crystal; symmetry; case; functional; remark; result
monoclinic Cd3ZnS3Te; Pm; +1% biaxial strain in the (010) plane; HSE06; without LO-TO splitting; top zone-centre optical mode 289 cm-1
tetragonal ordered PdIn0.5Al0.5; P4/mmm; -; HSE06; -; ΔHf -0.89 eV atom⁻¹